r2SCAN+rVV10 run on Cu(100) at zero adsorbate coverage, etch step CH3F(g) → CH3 (on 2 Cu) + F (on 2 Cu) (CH3F breaking its C-F bond), 1.01 nm² supercell (remark: not checked against measurements) finished: ΔE‡ relative to the adsorbed state = 1.13 eV, energy of the transition state relative to the isolated reactants = 0.82 eV, reverse barrier = 1.96 eV, overall activation energy, taken as the largest climb from any state to a later one = 1.13 eV
r2SCAN+rVV10 run on fluorinated m-HfO2(-111), F areal density 18.3 × 10¹⁴ cm⁻², ligand transfer F* + SOCl2 → Cl* + SOFCl, which hands Cl to a top Hf atom (originally bonded to 5 F and 3 O), 1.31 nm² supercell (remark: other bonds change too; the starting site has a lower form; the surface is metastable, as it has a lower form) finished: Cl-Hf separation at the saddle point (bond formed in the reaction) = 2.45 angstrom, S-F separation at the saddle point (bond formed in the reaction) = 2.18 angstrom, S-Cl separation at the saddle point (bond broken in the reaction) = 2.95 angstrom, lower bound on the magnitude of the transition-state imaginary frequency = 76 cm-1
HSE run on O vacancy in an Mo(110)–a-Al2O3–Mo(110) sandwich containing 6.2 surplus O atoms per nm², within the amorphous Al2O3 layer, d = 7.5 Å from the electrode's outermost plane, interface 2, 3 Al neighbours, 8.9×10¹³ cm^-2 (remark: one site in one model; includes a wider rearrangement of the stack; a lone defect's would differ; not checked against measurements) finished: E_f at the electrode's EF (O2 molecule reference) = 6.30 eV, scavenging energy for moving this site's O to an interstitial site inside the electrode (negative = favourable) = 5.61 eV, segregation energy of this site's O to the nearer interface (negative = segregation favored) = 2.40 eV
RPBE-D3//r2SCAN+rVV10 run on AlEt3 adsorbed on a free sheet of graphene, coverage 0.77 per nm², intact (remark: not checked against measurements; counts from the monomer, though the vapour can be largely dimers) finished: ΔE_ads (negative means binding) = -0.69 eV
HSE run on wurtzite GaN with Mg on 16.7% of the cation sites and Zr on 16.7% of the cation sites, stress-free, one quasi-random Ga32Mg8Zr8N48 cell, single domain (remark: not checked against measurements) finished: elastic constant C11 = 286 GPa, elastic constant C12 = 130 GPa, elastic constant C13 = 109 GPa, elastic constant C33 = 245 GPa, elastic constant C44 = 81 GPa
r2SCAN+rVV10 run on Si(100)-2×1 surface saturated with H–Si–Si–NH2 dimers, all oriented the same way within a row, O atom (bonded to 2 Si of the surface) of reacted H2O2 (split into H2O (with no bond to the surface) and O (on Si)), at a coverage of 0.85/nm² (remark: other products may be lower) finished: r(O_ads–Si_surf) = 1.66 angstrom, z − z(top heavy atom of the adsorbate-free surface) = -1.0 angstrom
r2SCAN+rVV10 run on Br2 adsorbed on a free monolayer of MoS2, coverage 0.72 per nm², intact (remark: not checked against measurements) finished: ΔE_ads (negative means binding) = -0.37 eV
rev-vdW-DF2//r2SCAN+rVV10 run on amorphous InGaZnO4 with 6.9 OH per nm², etch step *In + *OH + HF(g) → *In-F + H2O(g) (HF turning OH into H2O, with its F going to In), 1.16 nm² cell (remark: not checked against measurements; a higher saddle may lie on the way; one patch of a glass that a learned potential made; the saddle covers only a later part of the step; the saddle covers only part of the step; the surface is metastable, as it has a lower form) finished: reverse barrier from the adsorbed products = 0.06 eV
RPBE//PBE0-D3(BJ) run on gas-phase reaction Hf(CH3)2Cp2 → Hf(CH3)Cp2 + CH3 (remark: not checked against measurements) finished: ΔrH(298 K) = 236.2 kJ mol⁻¹
r²SCAN run on Ta solute at the CSL-matched Cu(111)‖Ru(0001) interface, A = 0.72 nm² per solute, coincidence lattice of 13:12 surface meshes, azimuthal rotation 16.1°, Ru strained by -2.7% and -2.7% (remark: not checked against measurements; an idealized interface, with no sites tried inside the Ru) finished: solute segregation energy to the lowest-energy site from a substitutional site in bulk Cu (negative if bound) = -1.28 eV
B2GP-PLYP-D3(BJ)//ωB97X-D3(BJ) run on the gas-phase dissociative ionization e⁻ + HfCl2 → HfCl + Cl⁺ + 2 e⁻ (remark: not checked against measurements; spin-contaminated) finished: thermochemical threshold at 0 K = 18.13 eV
r2SCAN ΔSCF on r2SCAN+rVV10 geometries run on am-SiO2 with a surface OH concentration of 4.1 per nm², Cl atom (bonded to In; accepting an H bond from O) of intact adsorbed InCl3, at a coverage of 0.69/nm² (remark: not checked against measurements; one small patch, and a learned potential made the glass; the surface is metastable, as it has a lower form) finished: Cl 2p3/2 core-level shift with respect to In-bound Cl in gaseous InCl3 = -0.95 eV, ΔBE_initial(Cl 2p3/2) vs. Cl bonded to In in InCl3(g) = -0.32 eV, screening term in ΔEB(Cl 2p3/2) relative to In-bound Cl in InCl3(g) = -0.63 eV
DD-r2SCAN run on beta-Si3N4 (P63/m), Zn on Si's site, net spin 1 μB at charge +1 and 2 μB at charge 0 (remark: the spin is unsure) finished: mass-weighted structural difference ΔQ = (Σ mi ΔR_i²)^½ between charge states +1 and 0 = 3.95 amu^½ Å, largest single-atom relaxation between charge states +1 and 0 = 0.72 angstrom
transition-state theory on r2SCAN+rVV10 run on bare (110) face of molybdenum, reaction [C5H13O2Si]* + Mo(CO)6 → [C5H13O2Si]Mo(CO)5* + CO at a full inhibitor layer of trimethoxy(propyl)silane (bound by Si(nPr)(OMe)3 → SiC5H13O2* + CH2O* + ½ H2; 2.0 per nm²), 10 Pa gas pressure, 1.54 nm² cell (remark: not checked against measurements; with estimated vibrations) finished: Ea,des of the gaseous product at 250 °C (Arrhenius) = 2.08 eV, log10 of the prefactor of desorption of the gaseous product in s⁻¹ at 250 °C = 17.6, log10 of the first-order rate constant for desorption of the gaseous product in s⁻¹ at 250 °C = -2.5
HSE run on cristobalite-like GeSe2 (No. 122), F_Se (remark: a charge may not be stable; the host's gap may be too narrow; this method missed its lab check) finished: (+/0) thermodynamic transition level above the valence band edge = 1.02 eV, (+/0) thermodynamic transition level below the conduction band edge = 1.47 eV, (0/-) thermodynamic transition level above the valence band edge = 1.25 eV, (0/-) thermodynamic transition level below the conduction band edge = 1.23 eV
B2GP-PLYP-D3(BJ)//ωB97X-D3(BJ) run on gas-phase ion-pair formation e⁻ + In(OMe)3 → In(OMe)2⁻ + OCH3⁺ (rearranged) + e⁻ (remark: not checked against measurements) finished: thermochemical threshold at 0 K = 7.44 eV
GGA-PBEsol run on clean AlN(10-10), band of the N-H stretch of NH bonded to Al and N (one mode per cell) at the reacting site after the step N2H4(g) → N2H3* + H* (at two bonded surface atoms (bare Al and bare N)), 1.2 nm² cell (remark: not checked against measurements; the product may have lower forms) finished: integrated IR absorption intensity per cell, polarised along the surface normal = 0.3 km/mol
HSE06 on r2SCAN geometries run on amorphous InGaZnO_x (In/Ga/Zn molar ratio 3/1/2), O atom (bonded to 4 In; 3.90 Å from the defect) at an O vacancy (charge +2; the missing O was bonded to 2 In and 2 Zn; nearest metals Zn at 2.1 Å, In at 2.4 Å, In at 2.5 Å, Zn at 2.5 Å and In at 3.2 Å) (remark: such values missed their lab check; a learned potential made the glass) finished: C_Q(¹⁷O) = -3.27 MHz
r2SCAN+rVV10 run on SiMe3Cl adsorbed on bare Ru(0001), coverage 0.99 per nm², intact (remark: this method missed its lab check; at best metastable, as a reacted form is lower in r2SCAN+rVV10) finished: ΔE_ads (negative means binding) = -0.87 eV
RPBE on r2SCAN geometries run on amorphous Ta36Si14N50 with one Ta atom replaced by Sb, sample mean, one value per site (remark: not checked against measurements; a learned potential made the glass; the glass settled further at some sites; only 1 site gave a value) finished: substitution energy with bulk Sb and bulk Ta as reference states = 3.64 eV
HSE run on one Cl atom replacing one O atom in amorphous In-Ga-Zn oxide (In:Ga:Zn atomic ratio 1:1:2), O position, pre-defect bond distances (Å): 1.98 (Zn), 2.11 (In), 2.13 (Zn), 2.21 (In), EC − EF = 0, ref. ½Cl2 and ½O2 (remark: a learned potential made the glass; not checked against measurements; one site in one model) finished: formation energy in charge state +1 = 1.88 eV, formation energy in charge state -1 = 4.67 eV
LC-ωPBE-D3(BJ)/SMD//B3LYP-D4 run on cleavage of the Si–N bond of the silicon nitride cluster model Si(NH2)2F-NHSiH3 by HF in aqueous solution, 1 further explicit water, etchant at 1 mol/L, associative path (remark: this method missed its lab check; the change with temperature is unreliable; probably overstates the barrier, as another protonated group would leave first; ωB97M-V's Si-N barriers are far below those from measured etch rates) finished: decadic logarithm of the Eyring–Polanyi rate per bond in s⁻¹ at 80 °C with etchant at 1 mol dm⁻³ = 0.9
r²SCAN run on amorphous InGaZnO_x (In/Ga/Zn molar ratio 1/3/2), Ga atom (bonded to 5 O; 3.18 Å from the defect) at an O vacancy holding one H (charge -1; as H on metal; the missing O was bonded to 3 Ga; nearest metals Ga at 1.4 Å, In at 2.1 Å, Zn at 2.4 Å, Ga at 3.3 Å and Ga at 3.4 Å) (remark: not checked against measurements; a learned potential made the glass; metals trap two of the electrons, and in HSE06 such forms are almost never as stable as charge +1; without the cell's charged background, about 0.2 eV higher per unit of positive charge; with the core hole its sign may differ) finished: initial-state Ga 1s binding energy relative to the average for gallium in the defect-free film = -0.25 eV, initial-state Ga 1s core-level binding energy shift relative to the same atom in the defect-free structure = -0.10 eV
rev-vdW-DF2 run on H atom transfer from adsorbed CH2OH to the Si-terminated Mo3Si(110) surface, leaving HCHO* (remark: this method missed its lab check) finished: forward activation barrier from the adsorbed reactant = 0.78 eV
r²SCAN run on amorphous In-Ga oxide (In:Ga = 3:1), O atom (bonded to 3 In and 1 Ga; 3.95 Å from the defect) at interstitial H (charge -1; as H on metal; nearest metals In at 1.8 Å, In at 1.9 Å, Ga at 2.8 Å, Ga at 3.2 Å and In at 3.5 Å) (remark: not checked against measurements; a learned potential made the glass; usually not the lowest form at this charge; without the cell's charged background, about 0.2 eV higher per unit of positive charge; with the core hole its sign may differ) finished: initial-state O 1s binding energy relative to the average for oxygen in the defect-free film = 0.31 eV, initial-state O 1s core-level binding energy shift relative to the same atom in the defect-free structure = 0.05 eV
r²SCAN run on amorphous In-Ga-Zn oxide (In:Ga:Zn = 1:3:6), O atom (bonded to 1 Ga and 2 Zn; 3.07 Å from the defect) at an O vacancy holding two H (charge +2; as one H on metal and a hydroxyl; the missing O was bonded to 1 Ga and 3 Zn; nearest metals Ga at 1.8 Å, Zn at 2.1 Å, Zn at 2.3 Å, Zn at 2.8 Å and Zn at 3.3 Å) (remark: not checked against measurements; a learned potential made the glass; the structure isn't a minimum in HSE06; without the cell's charged background, about 0.2 eV higher per unit of positive charge; with the core hole its sign may differ) finished: initial-state O 1s binding energy relative to the average for oxygen in the defect-free film = -0.10 eV, initial-state O 1s core-level binding energy shift relative to the same atom in the defect-free structure = 0.06 eV
HISS run on C on Si's site near the interface of nitrided SiO2 on 4H-SiC(11-20), 0.9 Å into the 4H-SiC from interface 2, at a site bonded to 1 C + 2 N + 1 O, Fermi level at the VBM of 4H-SiC, against graphite and Si (remark: one site in one model; not checked against measurements) finished: defect formation energy in charge state +1 = 5.35 eV, defect formation energy in charge state 0 = 5.66 eV, defect formation energy in charge state -1 = 9.55 eV, defect formation energy in charge state -2 = 13.91 eV
HISS run on Si4O5N2/Si(001), Si dangling bond (backed by three Si, a centre of the Pb family) near the interface, 0.9 Å on the Si side of interface 1, EF − E_VBM(Si) = 0, against free H2 molecules (remark: one site in one model; not checked against measurements) finished: ΔEf (q = +1) from the H-terminated site = 1.03 eV, ΔEf (q = 0) from the H-terminated site = 0.97 eV, ΔEf (q = -1) from the H-terminated site = 2.39 eV
LAK ΔSCF on r2SCAN geometries run on amorphous InGaZnO_x (In/Ga/Zn molar ratio 1/2/1), nearest metal to an H on metal at interstitial H (charge -1) (remark: not checked against measurements; a learned potential made the glass; most sites include a lasting rearrangement of the glass; most sites probably have a lower form) finished: 1σ scatter in ΔEB(Ga 2p) over 5 sites where the atom is Ga = 0.32 eV, 1σ scatter in ΔEB(Zn 2p) over 8 sites where the atom is Zn = 0.26 eV
DFT-LDA run on non-polar orthorhombic HfO2 (space group Pbcn) doped with 3.12 cat.% Te, zero stress, one Hf31TeO64 special quasirandom structure (SQS) (remark: not checked against measurements) finished: energy relative to the polar o-phase (Pca2_1) = 123.0 meV per formula unit
RPBE run on tetragonal PdO (No. 131) finished: lattice constant a = 3.130 angstrom, lattice parameter c = 5.443 angstrom [observed: a = 3.03, c = 5.32 Å (PtS type)]
rev-vdW-DF2 run on loss of one H atom from adsorbed CH2CHCHCH2O to the Rh(211) surface, leaving CH2CHCHCHO* and H* (remark: this method missed its lab check) finished: forward activation barrier from the adsorbed reactant = 0.40 eV